DFT results

hydroxyl-terminated wurtzite ZnO(0001) with bridging OH at a surface density of 5.6 nm⁻², surface O atom (bonded to H and 2 Zn; accepting an H bond from O; 0.1 Å above the adsorbate-free surface's top heavy atom) beside the adsorbed product of the step O-H* + Hf(NMe2)4 → O-Hf(NMe2)3* + HNMe2, adsorbate coverage of 0.92 per nm² / r2SCAN+rVV10 (remark: the slab has an unscreened polarization field; the product may have lower forms) / bond length O-H: 0.96 Å / shortest bond length O-Zn: 2.08 Å / longest bond length O-Zn: 2.11 Å / hydrogen-bond length from H to its acceptor (accepted from O): 1.73 Å
the gas-phase dissociative ionization e⁻ + HfEt → Hf + C2H5⁺ + 2 e⁻ / B2GP-PLYP-D3(BJ)//ωB97X-D3(BJ) (remark: not checked against measurements; an atom's spin-orbit lowering may be too small) / thermochemical threshold energy at 0 K: 10.82 eV
β-trisilicon tetranitride, point defect B<sub>Si</sub>, charge 0, spin 1/2, about Cs symmetry, nucleus: N with 1 B at 1.74 Å and 2 Si at 1.81 Å, with the most spin / DFT-HSE06 / net p spin on the atom (in its PAW sphere): 0.499 electrons
CH<sub>3</sub>C(CH)CH<sub>3</sub>(ads) → CH<sub>3</sub>C(C)CH<sub>3</sub>(ads) + H(ads) on Al-terminated Al<sub>3</sub>Ti(110) / rev-vdW-DF2 (remark: not checked against measurements) / reaction energy (each species adsorbed separately): 0.17 eV
gaseous FeBr2⁺, sextet, cation of: iron dibromide / ωB97M-V//ωB97X-D3(BJ) (remark: the quartet is spin-contaminated, so the true gap may differ much) / electronic energy of the quartet relative to the sextet: 0.50 eV
gas-phase dissociative ionization e⁻ + Si(OMe)3(OtBu) → Si(OMe)2(OtBu) + OCH3⁺ (rearranged) + 2 e⁻ / ωB97M-V//ωB97X-D3(BJ) (remark: not checked against measurements) / thermochemical threshold energy at 0 K: 12.55 eV
the gas-phase dissociation GeH2Br2 → GeHBr2 + H / B2GP-PLYP-D3(BJ)//ωB97X-D3(BJ) (remark: not checked against measurements) / bond dissociation energy at 0 K: 3.26 eV
α-quartz silicon dioxide [P3<sub>2</sub>21], point defect B<sub>Si</sub>, charge -1, atom: Si with 4 O at 1.58 to 1.64 Å, 2.9 Å from the defect / HSE06 ΔSCF on r2SCAN geometries (remark: such values missed their lab check; the frozen core may make Si's shifts 10 to 20% too large) / core-level Si 2p binding-energy shift (relative to the perfect crystal): -1.22 eV
disordered RuO2 layer on Ru(0001), with 3.8 OH per nm² (a model of ruthenium's native oxide), HfCl4 adsorbed on a full inhibitor layer of acetylacetone (enol) (bound by Hacac + OH* → C5H7O2* + H2O; 2.5 per nm²), less one molecule per cell,, 1.57 nm² cell / transition-state theory on rev-vdW-DF2//r2SCAN+rVV10 (remark: not checked against measurements; its electronic state is in doubt; one patch of a glass that a learned potential made; with estimated vibrations) / Arrhenius activation energy of molecular desorption (250 °C): 1.58 eV / log10 of the rate constant of molecular desorption in s⁻¹ (150 °C): -0.1 / log10 of the rate constant of molecular desorption in s⁻¹ (250 °C): 3.5 / log10 of the rate constant of molecular desorption in s⁻¹ (350 °C): 5.9
grain-boundary Cl in bcc Mo (Σ5 (001) twist), with 1.01 solute atoms per square nanometre / RPBE (remark: the same calculation in r2SCAN missed its lab check) / segregation energy from its most stable site in bulk Mo (negative if bound) (most stable site): -1.79 eV
*Ru(CH₃)F₄ → *RuF₄ + *CH₃ on the Al-terminated (100) facet of RuAl / rev-vdW-DF2 (remark: further bonds break past the saddle) / Ru-C distance in the transition state (breaking bond): 2.61 Å / magnitude of the transition state's imaginary frequency (rigid slab): 491 cm-1 / net Bader charge on the adsorbate in the transition state: -3.06 e / zero-point correction to the forward barrier: -0.07 eV
gaseous GeH3(OiPr) / PBE0-D3(BJ) / shortest Ge-H distance (centre to ligand): 1.522 Å / longest Ge-H distance (centre to ligand): 1.533 Å / Ge-O distance (centre to ligand): 1.775 Å / intrinsic atomic orbital charge on the central Ge: 0.74 e / Bader charge on the central Ge: 1.68 e
4H-carborundum, Ge<sub>Si</sub>-V<sub>C</sub>, 4H polytype, charge -1, spin 1/2, on the hexagonal site of C and the hexagonal site of Si, about C1 symmetry, nucleus: Si with 3 C at 1.88 to 1.91 Å, with the most spin / DD-PBE0 on HSE06 geometries / net spin on the atom (in its Voronoi cell): 0.355 electrons
IrAl [Pm-3m], glide by [001] on the (110) slip plane / DFT-r2SCAN / slip vector length: 2.994 Å
overlayer of NH<sub>2</sub> on Si-terminated C54-phase TiSi<sub>2</sub>(111), supercell area of 1.36 nm² / r2SCAN+rVV10//rev-vdW-DF2 (remark: not checked against measurements; the surface itself rearranges; lies above a mixture of thinner and denser layers in rev-vdW-DF2) / mean formation energy per adsorbate (7.3 per nm², against NH3(g) and H2(g)): -0.63 eV / mean formation energy per adsorbate (8.8 per nm², against NH3(g) and H2(g)): -0.56 eV
gas-phase electron-impact ion-pair formation GeH<sub>3</sub> + e⁻ → GeH<sub>2</sub>⁺ (weakly bound complex) + H⁻ + e⁻ / B2GP-PLYP-D3(BJ)//ωB97X-D3(BJ) (remark: not checked against measurements) / thermochemical threshold energy at 0 K: 10.64 eV
wurtzite GaN with Zn on 25% of the cation sites and Ti on 25% of the cation sites, stress-free, one quasi-random Ga24Zn12Ti12N48 cell / r2SCAN+rVV10 / mean Born effective charge of Ga (perpendicular to c): 2.81 e / mean Born effective charge of Ga (along c): 2.91 e / mean Born effective charge of Zn (perpendicular to c): 1.96 e / mean Born effective charge of Zn (along c): 2.11 e / mean Born effective charge of Ti (perpendicular to c): 3.62 e / mean Born effective charge of Ti (along c): 3.87 e
amorphous oxide with a metal composition of In:Ga:Zn = 2:1:1, Ga atom (bonded to 5 O; 3.30 Å from the defect) at an O vacancy (charge 0; the missing O was bonded to 3 In; nearest metals In at 1.7 Å, In at 1.9 Å, In at 2.3 Å, In at 3.1 Å and Ga at 3.3 Å) / DFT-r2SCAN (remark: not checked against measurements; a learned potential made the glass; with the core hole its sign may differ) / initial-state Ga 1s binding-energy shift (relative to its element's mean in the defect-free film): 0.15 eV / initial-state Ga 1s binding-energy shift (relative to the same atom without the defect): -0.05 eV
gas-phase dissociative electron attachment e⁻ + Ru(acac)2 → Ru(acac) + acac⁻, acac: acetylacetonato / ωB97M-V//ωB97X-D3(BJ) (remark: not checked against measurements; a ground state's spin is unsure) / thermochemical threshold energy at 0 K: 1.71 eV
rutile SnO2 [P42/mnm], N on O's site, charge +3, spin 1, about C1 symmetry, nucleus: O with 3 Sn at 2.06 to 2.15 Å, 2.7 Å from the atom with the most spin / DFT-HSE06 (remark: this charge is never the stable one) / net p spin on the atom (in its PAW sphere): 0.044 electrons
tungsten silicide (WSi<sub>2</sub>) [I4/mmm], C11b crystal, stretched equibiaxially in the (001) plane, thickness unconstrained / DFT-r2SCAN (remark: past the first instability in r2SCAN) / lowest phonon frequency (over a small supercell's wavevectors without the translations, negative if imaginary, at 14% biaxial strain): -2.37 THz
the gas-phase dissociative electron attachment e⁻ + AlI → Al⁻ + I / r2SCAN-D4//ωB97X-D3(BJ) (remark: not checked against measurements) / thermochemical threshold energy at 0 K: 3.07 eV
Ta-terminated rock-salt TaN(111) / C54 TiSi2(001) junction, bottom layer first, surface-cell ratio 7:3, at most 0.3% strain, each crystal's close-packed direction rotated by 18° relative to that of the one below, lattice parameters ordered a < b < c / PBEsol with spin–orbit coupling + Landauer transport (remark: the same calculation in r2SCAN missed its lab check on sharp joins of pure metals; an idealized interface) / specific resistance: 2.36 fΩ m² / mean electron reflection probability (incident from the lower TaN): 82.5 % / mean electron reflection probability (incident from the upper TiSi2): 48.5 % / Landauer conductance per area: 0.2778 ×10¹⁵ S/m²
amorphous oxide with a metal composition of In:Ga:Zn = 1:1:2, O atom (bonded to 2 In, 1 Ga and 1 Zn; 3.38 Å from the defect) at an O vacancy holding two H (charge 0; as two H on metals; the missing O was bonded to 2 In and 2 Zn; nearest metals Zn at 1.8 Å, In at 2.2 Å, In at 2.4 Å, Zn at 3.0 Å and Ga at 3.4 Å) / HSE06 on r2SCAN geometries (remark: such values missed their lab check; a learned potential made the glass; the sign means little, as η is near 1) / quadrupole coupling C_Q of ¹⁷O: -2.29 MHz